HfSiTe (#129); r2SCAN+D3(BJ); lattice parameter along the a axis: 3.636 Å; c-axis length: 9.929 Å; vs lab value: a = 3.67, c = 9.73 Å
ordered SnS0.5Se0.5 (#38); rev-vdW-DF2; lattice parameter along the a axis: 4.194 Å; unit-cell edge length b: 4.186 Å; c-axis length: 11.61 Å; ρ: 5.676 g/cm3; avg. NN distance r_NN: 2.671 Å; average interlayer spacing: 5.806 Å
Sr2HfRuO6 (strontium hafnium ruthenium oxide) (#12); DFT-r2SCAN; lattice parameter along the a axis: 9.798 Å; unit-cell edge length b: 5.653 Å; c-axis length: 5.703 Å; conventional unit cell angle β: 125.5 degrees
Ni-Zn-Sn compound NiZnSn2 (#164); DFT-PBEsol; lattice parameter along the a axis: 4.165 Å; c-axis length: 4.973 Å; ρ: 8.034 g/cm3; avg. NN distance r_NN: 2.554 Å; shortest interatomic distance d_min: 2.487 Å
ordered MoS0.25Te1.75 (#156); rev-vdW-DF2; lattice parameter along the a axis: 3.486 Å; c-axis length: 27.70 Å
Ag-Al compound AgAl (#141); DFT-PBE; lattice parameter along the a axis: 4.041 Å; c-axis length: 8.324 Å; ρ: 6.591 g/cm3; avg. NN distance r_NN: 2.857 Å; shortest interatomic distance d_min: 2.857 Å
ordered Hg0.5Zn0.5S (#160), Sb-on-Zn substitution (Sb_Zn), on 1 of 7 sublattice sites; DFT-r2SCAN; lattice parameter along the a axis: 4.050 Å; c-axis length: 19.76 Å; average bond length at the dopant site (4 nearest neighbors): 2.674 Å; per-atom volume change ΔV/V_0: 3.186 %
gamma-MoC, Mn-on-Mo substitution (Mn_Mo), x_Mn = 12.5%; DFT-PBEsol; lattice parameter along the a axis: 2.869 Å; c-axis length: 2.779 Å; average bond length at the dopant site (6 nearest neighbors): 2.119 Å; per-atom volume change ΔV/V_0: -2.689 %
HfTiIr2Si4 (Pm), under +2% of biaxial strain in the (001) plane (on the ordered crystal's own axes); DFT-PBEsol; lattice parameter along the a axis: 4.781 Å; unit-cell edge length b: 3.942 Å; c-axis length: 6.256 Å
Na2Au2PbGe (Cm); DFT-PBE; lattice parameter along the a axis: 10.87 Å; unit-cell edge length b: 4.629 Å; c-axis length: 7.607 Å; ρ: 8.401 g/cm3; avg. NN distance r_NN: 2.812 Å; conventional unit cell angle β: 132.0 degrees
CsKAs2F12 (#2); DFT-PBEsol; lattice parameter along the a axis: 5.081 Å; unit-cell edge length b: 5.085 Å; c-axis length: 10.31 Å
Ca4P2O (#69), F-on-O substitution (F_O), +1.5% biaxial strain in the (110) plane (indexed on the ordered cell), 1 in 5; DFT (LDA); lattice parameter along the a axis: 6.165 Å; unit-cell edge length b: 6.330 Å; c-axis length: 14.95 Å; average bond length at the dopant site (4 nearest neighbors): 2.254 Å; per-atom volume change ΔV/V_0: 0.068 %
WMoSe3Te (#156); PBE+D3(BJ); lattice parameter along the a axis: 3.332 Å; c-axis length: 25.99 Å
PdAu (R-3m); DFT-PBE; lattice parameter along the a axis: 2.872 Å; c-axis length: 13.94 Å; ρ: 15.18 g/cm3; avg. NN distance r_NN: 2.854 Å; shortest interatomic distance d_min: 2.854 Å
AuSb2 (gold antimonide) (#205), Ga-on-Au substitution (Ga_Au), on 1 of 8 sublattice sites; DFT-r2SCAN; lattice parameter along the a axis: 6.739 Å; average bond length at the dopant site (6 nearest neighbors): 2.829 Å; per-atom volume change ΔV/V_0: 0.409 %
InBTeF4 (#216), Br-on-Te substitution (Br_Te), on 1 of 4 sublattice sites; DFT-PBE; lattice parameter along the a axis: 7.720 Å; average bond length at the dopant site (20 nearest neighbors): 3.281 Å; per-atom volume change ΔV/V_0: -0.128 %